MgZnCuInS$_{4}$ (I$\bar{4}$) / r²SCAN / static dielectric constant 8.7
Be$_{2}$Cd$_{3}$STe$_{4}$ (Imm2), at 2 GPa / r²SCAN / static dielectric constant 10.2
scheelite calcium tungsten oxide / LDA / static dielectric constant 12.1; vs experiment: static permittivity 10 (ceramic, microwave frequency, sintered 1150 C)
CsPbO$_{6}$I (P312) / PBEsol / static dielectric constant 8.8
CsSnF3 (R3c) / PBEsol / static dielectric constant 8.0
KRbMg$_{2}$Sb$_{2}$ (P4mm) / PBEsol (remark: doubtful) / static dielectric constant 12.5
LiTaIrAl (F-43m), at 8 GPa / PBEsol (remark: doubtful) / static dielectric constant 31.6
PbMgS$_{2}$ (R$\bar{3}$m) / PBEsol (remark: doubtful) / static dielectric constant 38.7
NaBeSb (P6$_{3}$/mmc) / r2SCAN+D3(BJ) / static dielectric constant 12.4
Li$_{2}$YO$_{6}$I (R$\bar{3}$), at 16 GPa / PBEsol / static dielectric constant 12.2
RbMgScCl$_{6}$ (P312) / PBEsol / static dielectric constant 6.3
Na$_{2}$InYI$_{6}$ (R3) / PBEsol / static dielectric constant 10.1
In$_{2}$Sc$_{3}$N$_{5}$ (R3m) / r²SCAN / static dielectric constant 11.9
Lu$_{5}$TlWO$_{12}$ (P1) / r²SCAN / static dielectric constant 22.2
platinum dibromide (PtBr$_{2}$) (P2$_{1}$/c) / r²SCAN / static dielectric constant 6.2
BaAg$_{2}$SiS$_{4}$ (I222) / PBEsol (remark: doubtful) / static dielectric constant 12.1